polar Pca2_1 Hf₀.₅Zr₀.₅O₂(001) slab between the (110) faces of two molybdenum electrodes shorted together, film 8 cation planes thick, ordered alloying, bcc Mo at the film's in-plane lattice constant, sharp monodomain, cubic fluorite reference for P, Al monolayer substituting the top electrode's film-side first plane by TASK on r2SCAN+rVV10 geometries (remark: not checked against measurements; an electrode reconstructed; such voltages were far off in lab checks, mostly with the wrong sign) → top-minus-bottom electron barrier asymmetry at D = 0, expressed as a voltage -0.67 V
attack of aqueous F⁻, accompanied by NH₄⁺, that breaks the Si–Si bond of the Si cluster model SiH₂(OH)-SiH₃, associative mechanism, 3 additional explicit waters, preformed etchant complex at 1 mol/L by r2SCAN-D4/SMD//B3LYP-D4 (remark: this method missed its lab check; the change with temperature is unreliable) → log10 of the Eyring rate constant per bond (s⁻¹) at 80 °C and 1 M preassociated etchant 3.0
monoclinic ZrO2 in P21/c, C on O's site next to Ga on Zr's site, charge 0, spin 1/2, on the O site with 3 Zr at a mean 2.09 Å, about C1 symmetry, nucleus: Zr with 7 O at 2.04 to 2.35 Å, 3.32 Å from the atom with the most spin by hybrid DFT (HSE06) (remark: this charge is never the stable one) → quadrupole interaction constant eQV_zz/h for zirconium-91 33.9 MHz, quadrupolar asymmetry parameter ηQ 0.41, Voronoi atomic spin population ρ 0.011 electrons, PAW-sphere s spin population of the atom 0.002 electrons, l = 1 component of the spin population in the atom's PAW sphere 0.001 electrons, integrated d spin density inside the atomic PAW sphere 0.008 electrons
gas-phase dissociative ionization e⁻ + Ti(C5Me5)H3 → TiH3 + C5Me5⁺ + 2 e⁻ by B2GP-PLYP-D3(BJ)//ωB97X-D3(BJ) (remark: not checked against measurements) → thermochemical threshold Eth(0 K) 10.98 eV